1. Si–Si bond scission in Si(OH)3-Si(GeH3)3 (SiGe cluster model) by aqueous F⁻, 3 additional explicit water molecules, 1 M etchant, associative mechanism: ωB97M-V/SMD//B3LYP-D4 (remark: this method missed its lab check; the change with temperature is unreliable) Gibbs free energy barrier at 80 °C (largest rise from the reactants or any preceding minimum) 53.1 kJ mol⁻¹, log10 of the pseudo-first-order Eyring rate constant per bond in s⁻¹ at 80 °C and 1 mol/L etchant 5.0
2. aqueous HF2⁻ etching of the Si-O bond of Si(CH3)2-O in the ring cluster Si(CH3)2O(SiH2O) (model of a low-k organosilicate dielectric), 3 additional explicit water molecules, 1 M etchant, associative mechanism: ωB97M-V/SMD//B3LYP-D4 (remark: this method missed its lab check; the change with temperature is unreliable) Gibbs free energy barrier at 80 °C (largest rise from the reactants or any preceding minimum) 42.3 kJ mol⁻¹, log10 of the pseudo-first-order Eyring rate constant per bond in s⁻¹ at 80 °C and 1 mol/L etchant 6.6
3. the aqueous cleavage of the Ti-N bond of TiF3-NHTi(OH)3 (a cluster model of the oxidised surface of a nitride of Ti) by F⁻, 3 further explicit waters, etchant at 1 mol/L, a path on which the metal first binds the new group: ωB97M-V/SMD//B3LYP-D4 (remark: this method missed its lab check; the change with temperature is unreliable; the metal has fewer neighbors than in many solids, so may react far more easily than its film; the metal may hold too few waters; ωB97M-V's barriers on metals are below measured ones; forms with a further bridge, which can be much lower, were left out) Gibbs free energy barrier at 80 °C (largest rise from the reactants or any preceding minimum) 35.3 kJ mol⁻¹, log10 of the pseudo-first-order Eyring rate constant per bond in s⁻¹ at 80 °C and 1 mol/L etchant 7.7